First-principles data

crystal & symmetry & method & result \\
\hline
PbPtF4 & I4/mcm & r2SCAN meta-GGA & bulk modulus 76 GPa \\
TlAl3Te5 & P21 & HSE06 hybrid DFT & theoretical band gap 1.61 eV \\